* O vacancy near the interface of amorphous HfO2 on one-layer WSe2, at a depth of 6.3 Å in amorphous HfO2 from interface 2, 3-fold coordinated by Hf: HSE06+D3(BJ) (remark: one site in one model; one charge is only metastable; the defect moves or rebonds away from this site; not converged with the cell's size; a lower structure may be missing; this method missed its lab check; includes rebonding) vertical level above valence band of monolayer WSe2 (charge +1 to +2) -0.32 eV, offset ΔQ of the potential energy minima in the configuration coordinate diagram, +2/+1 29.4 amu^½ Å